Q: What does r2SCAN with semicore states give for an O atom (bonded to 2 In and 1 Zn at 1.98 to 2.14 Å) in InGaZnO₄ in the amorphous state (quenched sample no. 1, free of defects) (remark: such values missed their lab check; a learned potential made the glass)?
A: The electric quadrupole coupling constant C_Q of the O-17 nucleus is 3.68 MHz.